formula	space group	method	remark	mh* (harmonic average over directions) [m₀]
GaAl3Rb4O8	#115	DFT-PBE	doubtful	2.029
half-Heusler PtScSb	#216	DFT-PBE	-	0.256